Simulation summary

At the PBEsol ΔSCF on r2SCAN geometries level, the Ti<sub>Ga</sub>-O<sub>i</sub> complex in β-Ga<sub>2</sub>O<sub>3</sub> (charge -1, on the Ga site with 6 O at 1.94 to 2.07 Å, atom: Ti with 7 O at 1.91 to 2.36 Å, part of the defect) (remark: such values missed their lab check, which had only other elements; less sure, as charge may have moved towards the hole) shows a Ti 2p XPS chemical shift vs. Ti on the Ga site (q = +1) of -1.56 eV.